Simulation summary

Task: estimate the r²SCAN+rVV10 result for Ge34Te66 glass (remark: a learned potential made the glass; this method failed its lab check; its conductivities tend to be low).
Answer: AF thermal conductivity at 100 K 0.132 W m⁻¹ K⁻¹, AF thermal conductivity at 150 K 0.136 W m⁻¹ K⁻¹, AF thermal conductivity at 200 K 0.138 W m⁻¹ K⁻¹, AF thermal conductivity at 250 K 0.139 W m⁻¹ K⁻¹, AF thermal conductivity at 400 K 0.140 W m⁻¹ K⁻¹ and AF thermal conductivity at 500 K 0.140 W m⁻¹ K⁻¹

Q: What does r²SCAN+rVV10 give for amorphous Si79Al12Zr9 oxynitride with 66% N (remark: a learned potential made the glass; this method failed its lab check; its conductivities tend to be low)?
A: The AF thermal conductivity at 600 K is 1.46 W m⁻¹ K⁻¹.

Task: estimate the r²SCAN+rVV10 result for amorphous Ge32As7Se61 (remark: a learned potential made the glass; this method failed its lab check; its conductivities tend to be low).
Answer: AF thermal conductivity at 100 K 0.143 W m⁻¹ K⁻¹, AF thermal conductivity at 150 K 0.154 W m⁻¹ K⁻¹, AF thermal conductivity at 200 K 0.159 W m⁻¹ K⁻¹, AF thermal conductivity at 250 K 0.161 W m⁻¹ K⁻¹, AF thermal conductivity at 400 K 0.164 W m⁻¹ K⁻¹ and AF thermal conductivity at 500 K 0.165 W m⁻¹ K⁻¹

Task: estimate the r²SCAN+rVV10 result for Ti0.66Hf0.19Y0.15O1.925 glass (remark: a learned potential made the glass; this method failed its lab check; its conductivities tend to be low).
Answer: AF thermal conductivity at 100 K 0.455 W m⁻¹ K⁻¹, AF thermal conductivity at 150 K 0.670 W m⁻¹ K⁻¹, AF thermal conductivity at 200 K 0.829 W m⁻¹ K⁻¹, AF thermal conductivity at 250 K 0.944 W m⁻¹ K⁻¹, AF thermal conductivity at 400 K 1.13 W m⁻¹ K⁻¹ and AF thermal conductivity at 500 K 1.19 W m⁻¹ K⁻¹

Q: What does r²SCAN+rVV10 give for Si–C–H glass (57 at.% Si, 8 at.% C and 35 at.% H, 2.213 g/cc) (remark: a learned potential made the glass; the alloy has partly unmixed; this method failed its lab check; its conductivities tend to be low)?
A: The AF thermal conductivity at 100 K is 0.368 W m⁻¹ K⁻¹, the AF thermal conductivity at 150 K is 0.472 W m⁻¹ K⁻¹, the AF thermal conductivity at 200 K is 0.532 W m⁻¹ K⁻¹, the AF thermal conductivity at 250 K is 0.568 W m⁻¹ K⁻¹, the AF thermal conductivity at 400 K is 0.618 W m⁻¹ K⁻¹ and the AF thermal conductivity at 500 K is 0.632 W m⁻¹ K⁻¹.

Q: What does r²SCAN+rVV10 give for HfOxNy glass (O:N = 57:43) (remark: a learned potential made the glass; this method failed its lab check; its conductivities tend to be low)?
A: The AF thermal conductivity at 600 K is 0.969 W m⁻¹ K⁻¹.

Task: estimate the r²SCAN+rVV10 result for amorphous Ge47Sb9Se29Te15 (remark: a learned potential made the glass; this method failed its lab check; its conductivities tend to be low).
Answer: AF thermal conductivity at 100 K 0.170 W m⁻¹ K⁻¹, AF thermal conductivity at 150 K 0.180 W m⁻¹ K⁻¹, AF thermal conductivity at 200 K 0.185 W m⁻¹ K⁻¹, AF thermal conductivity at 250 K 0.187 W m⁻¹ K⁻¹, AF thermal conductivity at 400 K 0.189 W m⁻¹ K⁻¹ and AF thermal conductivity at 500 K 0.190 W m⁻¹ K⁻¹

Q: What does r²SCAN+rVV10 give for SiMgOxNy glass (Si:Mg = 87:13, O:N = 42:58) (remark: a learned potential made the glass; this method failed its lab check; its conductivities tend to be low)?
A: The AF thermal conductivity at 600 K is 1.50 W m⁻¹ K⁻¹.